Calculated properties

LAK on r2SCAN geometries run on amorphous InGaZnO4, O atom (bonded to 1 In, 1 Ga and 1 Zn; to 1 In, 1 Ga and 2 Zn without the defect; 2.98 Å from the defect) at an O vacancy (charge +2; the missing O was bonded to 1 In, 1 Ga and 1 Zn; nearest metals In at 2.1 Å, Zn at 2.2 Å, Ga at 2.4 Å, Zn at 2.9 Å and Zn at 3.0 Å) (remark: such values missed their lab check; a learned potential made the glass) finished: C_Q (e²qQ/h) of ¹⁷O = 4.84 MHz